DFT results

Task: estimate the optB86b-vdW result for Zr3TiTa4Si4 in #38 (remark: doubtful: it includes the strain energy of another functional's geometry).
Answer: mixing energy relative to ZrTaSi and TiTaSi in the I4/mmm structure 12.98 meV atom⁻¹